DFT results

Within DD-PBE0, RbKSrCr2O8 [R3m, rhombohedral] (biaxial ε_∥ = +1.5%, (0001) plane) is found to have a computed lowest direct bandgap of 6.305 eV.

Within LDA, rhombohedral KNbO3 (under +2.25% shear between [11-20] and [1-100]) (remark: doubtful) is found to have a directionally averaged hole effective mass (harmonic mean) of 1.401 m0.

Within PBEsol, Ti3Co2NiSi3 (titanium cobalt nickel silicide) [Cm, monoclinic] is found to have an average volume per atom of 14.1 Å^3/atom.

Cr7Ge (chromium germanide) [Pm-3, cubic] (biaxial ε_∥ = +2%, (111) plane) was studied in PET-OMat-S (machine-learned potential), where its E_strained − E_unstrained equals 9.464 meV/atom and its mean in-plane normal stress in the tension-positive convention equals 6.360 GPa.

Ga2S3 (gallium sulfide) [I41md, tetragonal] (+1% [001] uniaxial strain) was studied in PBEsol, where its directionally averaged hole effective mass (harmonic mean) equals 0.600 m0, its E_strained − E_unstrained equals 0.226 meV/atom and its σ_uniaxial (tensile > 0) equals 0.496 GPa.

LiMgSc8Cu2Zn4 [P2/m] was studied in PBEsol, where its density of electronic states g(E) within roughly 0.4 eV on either side of the Fermi level equals 0.975 states/eV per atom.

Ag2HgSiS2Se2 [C2, monoclinic] was studied in HSE06 (remark: doubtful: it includes the strain energy of another functional's geometry), where its ΔE_f equals -0.39 eV/atom.

Ca2V3O8 [C2/m] (-1.5% biaxial strain in the (001) plane) was studied in HSE06, where its maximum first-shell bond length around calcium equals 2.390 Å and its lattice strain Δd/d_0 of the (001) planes equals 1.354 %.